First-principles data

When gaseous PdF2⁺ (quartet, cation of: palladium difluoride) is calculated with B2GP-PLYP-D3(BJ)//ωB97X-D3(BJ) (remark: a ground state's spin is unsure), the electronic energy of the doublet relative to the quartet is 0.14 eV.
We ran r2SCAN+rVV10 on RuCpEt(CO)2 adsorbed on diamond(100)-(2×1), with one H on each dimer atom (not dissociated, surface concentration 0.99E14 cm-2) and found that its deformation energy of the surface is 0.00 eV, its deformation energy of the adsorbate is 0.00 eV, its interaction energy of the deformed adsorbate and surface is -0.58 eV and its nonlocal dispersion term of the adsorption energy is -0.49 eV.
We ran r²SCAN on Li and Si co-doped wurtzite AlN (8.33% and 16.7% of cation sites, respectively) (unstressed single-domain crystal, disorder represented by a single Al36Si8Li4N48 quasirandom cell) (remark: the same calculation in r2SCAN+rVV10 missed its lab check) and found that its piezoelectric constant d33 is 4.6 pm/V, its piezoelectric constant d31 is -1.8 pm/V, its piezoelectric constant d15 is -2.3 pm/V and its piezoelectric constant d33,f of a clamped film (along c) is 3.61 pm/V.
When an isolated pair of neutral Al and Ba atoms (lowest electronic state found, spin-unrestricted) is calculated with scalar-relativistic r2SCAN, the expectation value of S² (2 Å apart) is 0.78, the expectation value of S² (2.2 Å apart) is 0.78, the expectation value of S² (2.4 Å apart) is 3.76 and the expectation value of S² (2.6 Å apart) is 3.75.